Simulation summary

Within WC, ordered Mg₀.₅Zn₀.₅Sr in No. 225 is found to have a lowest optical phonon at the zone centre (negative if imaginary) of 68.46 cm⁻¹.
Sr2PtCu in R3m was studied in HSE06, where its lowest optical phonon at the zone centre (negative if imaginary) equals 76.64 cm⁻¹.
Within PET-MAD-S 1.6 (machine-learned potential), V2Nb2CN in P3m1 is found to have a lowest optical phonon at the zone centre (negative if imaginary) of 41.50 cm⁻¹.
the magnesium sulfide MgS₂ in No. 205 ((001) biaxial strain, ε = -1%) was studied in PBEsol, where its lowest optical phonon at the zone centre (negative if imaginary) equals 112.2 cm⁻¹, its mean lattice thermal conductivity at 300 K equals 10.24 W/(m K) and its mean lattice thermal conductivity at 300 K with a single isotope of each element equals 10.44 W/(m K).
HfMoB4 in Immm was studied in PBEsol, where its lowest optical phonon at the zone centre (negative if imaginary) equals 166.7 cm⁻¹, its electron-phonon coupling constant λ equals 0.519 and its electrons' mean free path at 300 K equals 7.648 nm.
Within HSE06, intermetallic MnInAl₂ in No. 139 (remark: doubtful) is found to have a lowest optical phonon at the zone centre (negative if imaginary) of 101.4 cm⁻¹.
Within r2SCAN, ordered Sc₀.₂₅Ga₀.₅Al₀.₂₅N in No. 65 is found to have a lowest optical phonon at the zone centre (negative if imaginary) of 122.0 cm⁻¹.
Within PBEsol, ordered Ga₀.₂₅Al₀.₇₅Bi in No. 115 is found to have a lowest optical phonon at the zone centre (negative if imaginary) of 33.29 cm⁻¹, a mean lattice thermal conductivity at 300 K of 12.51 W/(m K), a lattice thermal conductivity across the c axis at 300 K of 12.70 W/(m K), a lattice thermal conductivity along the c axis at 300 K of 12.15 W/(m K) and a mean lattice thermal conductivity at 300 K with a single isotope of each element of 12.54 W/(m K).
Within PBEsol, ordered Cd₀.₅Zn₀.₅S₀.₇₅Te₀.₂₅ in No. 160 ((0001) biaxial strain, ε = -1%) is found to have a lowest optical phonon at the zone centre (negative if imaginary) of 21.51 cm⁻¹.
Within MACE-MPA-0 (machine-learned potential), In₃GaP₃Bi in No. 8 is found to have a lowest optical phonon at the zone centre (negative if imaginary) of 36.44 cm⁻¹.
Within PBEsol, intermetallic TiCuZnAl in No. 216 is found to have a lowest optical phonon at the zone centre (negative if imaginary) of 138.6 cm⁻¹ and an electrons' mean free path at 300 K of 7.058 nm.
Within PBEsol, HgZn3S4 in Cm (at 1 GPa) is found to have a lowest optical phonon at the zone centre (negative if imaginary) of 30.67 cm⁻¹.
ε-InSe in No. 187 was studied in MACE-MPA-0+D3(BJ) (machine-learned potential), where its lowest optical phonon at the zone centre (negative if imaginary) equals 17.01 cm⁻¹.
Within MACE-MPA-0 (machine-learned potential), Cu3Sn in I4/mmm is found to have a lowest optical phonon at the zone centre (negative if imaginary) of 103.1 cm⁻¹.
Within PBEsol, intermetallic Ag₂Al in No. 36 is found to have a lowest optical phonon at the zone centre (negative if imaginary) of 66.36 cm⁻¹.
the francium thallium niobium sulfide FrTl₂NbS₄ in No. 121 (uniaxial strain ε = +1.6% along [110]) was studied in r2SCAN, where its lowest optical phonon at the zone centre (negative if imaginary) equals 23.63 cm⁻¹, its mean electronic relative permittivity equals 5.038 and its long-wavelength refractive index (mean over directions) equals 2.245.